DFT results

When La1 Se2 [Pma2] is calculated with PBEsol, the volume per atom is 25.0 Å³ per atom.
When Hg4SSeTe2 [P3m1] is calculated with OFR2, the volume per atom is 31.0 Å³ per atom.
We ran PET-OMat-S (machine-learned potential) on Co1 Ge1 Ti1 [P-6m2] and found that its volume per atom is 13.7 Å³ per atom.
We ran r2SCAN on Rb3NaLiI5 [Imm2] and found that its volume per atom is 40.4 Å³ per atom.
When Bi2 O2 Te1 [I4/mmm] is calculated with r2SCAN, the volume per atom is 20.4 Å³ per atom.
When F2 Hf1 N2 O6 [P-3m1] is calculated with rVV10, the volume per atom is 11.8 Å³ per atom.
When Ba1 F6 Fr2 Sr1 [Fm-3m] is calculated with MS1, the volume per atom is 24.4 Å³ per atom.
We ran PBEsol on Cl5 Cs2 I1 Si1 [I4mm] and found that its volume per atom is 31.4 Å³ per atom.